According to HSEsol, BaPd₂Ga (space group #194) has a calculated VBM–CBM gap of 0.00 eV.
According to r2SCAN+D3(BJ), a sheet of Cu2SnBr6 (space group R-3) (4 layers) has a calculated VBM–CBM gap of 0.46 eV.
At the HSE06 level, a (112̄0) slab of Mg₂HgZn₂Se₅ (space group #160) (slab thickness = 6.2 Å) shows a calculated VBM–CBM gap of 2.61 eV.
At the rMS-RPBEl level, a (101̄0)-cut slab of BaGa₅ (thickness ~8 Å, Pt replacing the outermost Ga atoms) shows a calculated VBM–CBM gap of 0.00 eV.
At the PBEsol level, a (110) slab of Sc₂HfIr₃ (space group #123) (slab thickness = 4.4 Å) shows a calculated VBM–CBM gap of 0.00 eV.
At the HSE06 level, a (101) slab of Mn₂GeSe₄ (space group #121) (slab thickness = 5.1 Å) (remark: not the ground state) shows a calculated VBM–CBM gap of 2.13 eV.
According to r2SCAN, HfCu2 (space group P6/mmm) has a calculated VBM–CBM gap of 0.00 eV.
According to GW (G0W0 from r2SCAN), HgGa₂Se₂ (space group #12) has a calculated VBM–CBM gap of 1.91 eV.
At the HSE06 level, a (001) slab of K₂MgH₄ (space group #139) (slab thickness = 13.4 Å) shows a calculated VBM–CBM gap of 3.52 eV.
At the HSE06 level, SrMg₂Zn₂ (space group #139) shows a calculated VBM–CBM gap of 0.00 eV.
According to HSE12s, KNO2 (space group P21/c) has a calculated VBM–CBM gap of 5.02 eV.
According to HLE16, Hg4STe3 (space group Cm) has a calculated VBM–CBM gap of 0.00 eV.
At the HSE06 level, InScO₂ (space group #46) shows a calculated VBM–CBM gap of 1.89 eV.
According to HSE06, the (100) surface of Ti2NiZn5 (space group I4/mmm) (3.8 Å film) has a calculated VBM–CBM gap of 0.00 eV.
At the SOGGA11-X level, FePSe (space group #14) shows a calculated VBM–CBM gap of 2.63 eV.
According to HLE17, the (100) surface of SrVCoP2 (space group I-4m2) (7.6 Å film) has a calculated VBM–CBM gap of 0.00 eV.